Mg3MnN3 (P3), neutral Mn_Mg center, 42-atom simulation cell by HSE → calculated largest gap near E_F 1.698 eV, calculated highest occupied to lowest unoccupied eigenvalue gap 1.698 eV, net μ_spin per cell 5 μ_B, maximum atom-resolved spin moment 4.179 μ_B